Computed values

Q: What does r2SCAN give for AlPt2Mg2 (C2/c, no. 15)?
A: The calculated band gap is 0.0 eV.

Q: What does r2SCAN give for Cu6InAl6 (Immm)?
A: The colour CIELAB (L*) is 88, the colour CIELAB (a*) is -1, the colour CIELAB (b*) is -1 and the colour CIELAB (C*) is 1.

Q: What does r2SCAN give for SnAl3Au4 (Pmm2, no. 25)?
A: The calculated band gap with spin-orbit coupling is 0.00 eV.

Task: estimate the r2SCAN result for PtCu2Zn (I-4m2).
Answer: reflectance (450 nm) 57 %, reflectance (550 nm) 64 %, reflectance (633 nm) 66 % and reflectance (650 nm) 67 %